Computed values

We ran r²SCAN on r²SCAN+rVV10 geometries on a surface Al atom (bonded to 3 O, and to N of the adsorbate; 0.4 Å above the adsorbate-free surface's top heavy atom) beside intact adsorbed benzotriazole on bare, unpassivated (0001) surface of the α polymorph of Al2O3 (coverage 0.73 per nm²) and found that its Bader charge of Al (ground state) is 2.48 e and its Bader charge of Al (with the core hole, counting its charge) is 2.95 e.